Computed values

Crystal & Space group & Method & Calculated band gap [eV] \\
\hline
C$_{6}$H$_{4}$INO & P2$_{1}$ & rVV10 & 0.56 \\